DFT results

1. BaYAuTe3 (Cmcm): mBJ calculated offset of the smallest direct gap above E<sub>g</sub> from the modified Becke–Johnson (mBJ) potential 0.25 eV
2. ScHfSi (Pmc2<sub>1</sub>): DFT-r2SCAN cell volume per atom 19.6 Å3/atom
3. Y<sub>3</sub>B (R-3m): DFT-r2SCAN (remark: the magnetic order is undecided) largest site-resolved magnetic moment 0.45 μB, saturation magnetisation μ_0M_s 0.07 T, absolute DOS spin polarization at E<sub>F</sub> 16 %, energetic preference for ferromagnetism over the lowest-lying alternative ordering -3 meV per magnetic atom
4. LaYIrO<sub>5</sub> (C2/m): DFT-r2SCAN largest site-resolved magnetic moment 0.37 μB, saturation magnetisation μ_0M_s 0.00 T, energetic preference for ferromagnetism over the lowest-lying alternative ordering -62 meV per magnetic atom
5. CuTiS<sub>2</sub> (Fdd2): r2SCAN+rVV10 enthalpy of formation -1.07 eV atom⁻¹
6. Ta<sub>7</sub>B<sub>2</sub> (P2/m): DFT-r2SCAN magnetization M 0.00 Bohr magnetons per atom
7. Fe<sub>3</sub>Pt<sub>4</sub>Cu(111) (P4/mmm): DFT-r2SCAN E<sub>surf</sub> 2.13 J/m2
8. MnHf<sub>2</sub>TaN<sub>5</sub> (P1): DFT-r2SCAN cell volume per atom 12.6 Å3/atom
9. Th<sub>3</sub>SeS<sub>2</sub> (P-3m1): DFT-r2SCAN cell volume per atom 24.4 Å3/atom
10. BaPbLa<sub>2</sub>Ni<sub>2</sub>Ru<sub>2</sub>O<sub>12</sub> (R3): DFT-r2SCAN cell volume per atom 12.3 Å3/atom
11. Y<sub>2</sub>ZnRuO<sub>6</sub> (P2<sub>1</sub>/c): DFT-r2SCAN enthalpy of formation -2.61 eV atom⁻¹
12. Tl2Hg2Cd4Te7 (Cm): r2SCAN+rVV10 K<sub>0</sub> 37 GPa